Calculated properties

r2SCAN+rVV10//rev-vdW-DF2 predicts that splitting of Rh(CH2CHCH2)(CO)2* into co-products Rh(CO)2* and CH2CHCH2* on the (211) face of rhodium (remark: this method puts whole depositions too far uphill; the slab's lower magnetic state isn't used) has a ΔE of reaction with adsorbates at infinite separation of -0.42 eV.
RPBE//rev-vdW-DF2 gives the reaction RuH2(PF3)3* → RuH2(PF3)2* + PF3* on Al-terminated RuAl(100) (remark: this method puts whole depositions too far uphill; an adsorbate has partly split) a ΔE of reaction with adsorbates at infinite separation of -2.44 eV.